Calculated properties

crystal, space group, system, functional, average DOS within approximately ±0.2 eV of the Fermi level [states/eV per atom]
PdV5, C2/m, "(1 0 0) facet, thickness t = 17.7 Å", HSE, 0.571